{"compound": "wurtzite gallium mononitride", "system": "Sc_Ga–As_N, charge +2, spin 1, about Cs symmetry, nucleus: Ga with 4 N at 1.95 to 1.96 Å, 3.51 Å from the atom with the most spin", "method": "DD-PBE0 on HSE06 geometries", "⁶⁹Ga nuclear quadrupole coupling eQV_zz/h [MHz]": -2.50, "N↑ − N↓ in the atom's Voronoi cell [electrons]": -0.001}
{"compound": "beta-gallium sesquioxide", "space_group": "C2/m, no. 12", "system": "Cd_Ga, charge 0, spin 1/2, on the Ga site with 6 O at a mean 2.00 Å, about C1 symmetry, nucleus: Ga with 6 O at 1.94 to 2.03 Å, 2.02 Å from the atom with the most spin", "method": "DD-PBE0 on HSE06 geometries", "⁶⁹Ga nuclear quadrupole coupling eQV_zz/h [MHz]": 11.4, "N↑ − N↓ in the atom's Voronoi cell [electrons]": -0.005}